Simulation summary

r2SCAN+rVV10 run on clean (111) surface of iridium, band of the C-H stretch of CH2 bonded to C and Ir (the lower in wavenumber of 2 such; one mode per cell) at the reacting site after the step ZnEt* → Zn* + Et* (earlier: ZnEt2 dissociates at its bond to Et), 1.0 nm² surface cell (remark: noisy force constants; the product may have lower forms) finished: Cartesian force constant between the bond's two atoms (along the bond) = 27.3 eV/Å²